DFT results

ZrTaHf2 (Fm-3m) was studied in optB88-vdW, where its N(E) within ~0.2 eV of EF equals 1.791 states/eV per atom and its Fermi velocity averaged over the Fermi surface equals 3.746 10⁵ m/s.